Compound; Space group; Case; Theory; Remark; Magnetic moment [μB/atom]
AlBi2FeO6; No. 123; -; r²SCAN+rVV10; -; 0.50
NpSi2; C2/c; +4.5% biaxial strain in the (001) plane, other dimensions held; DFT (LDA); -; 0.00
CoNbSe2; No. 115; under biaxial strain of +3.6% in the (001) plane, other dimensions fixed; HSEsol; -; 0.17
C10H12Br2CuN4O2; No. 2; -; optB86b-vdW; -; 0.03
YV4Cu3O12; Im-3; -; mTASK; -; 0.10
MnAsSiO; Pmma; -; DFT (r2SCAN); "not the ground state; doubtful: it relaxed to a cell whose proportions differ from the given one's by over 8%"; 1.06
Fe2NiB; I-4; -; BEEF-vdW; -; 1.17
Co4FeZn; No. 12; -; DFT (r2SCAN); -; 1.57
Ba2LuO6Ru; No. 225; R-3 symmetry prior to optimization; hybrid DFT (HSE06); not the ground state; 0.30
AlEu2Zn7; No. 115; ε_[110] = +2%, uniaxial; hybrid DFT (HSE06); -; 1.45
As2FePdSr; No. 22; ε_[001] = +0.8%, uniaxial; DFT (PBEsol); -; 0.00
IrMn; No. 123; applied [110]–[001] shear of +2.4%; hybrid DFT (HSE06); -; 0.19
Cl6FeKLa; No. 149; -; DFT (PBEsol); -; 0.44
MoS6V2; No. 187; -; DFT (LDA); -; 0.10
Fe8MnNi3; No. 47; at p = 10 GPa; OFR2; -; 2.18
MnNi2; No. 71; -; DFT (PBEsol); "not the ground state; doubtful"; 0.69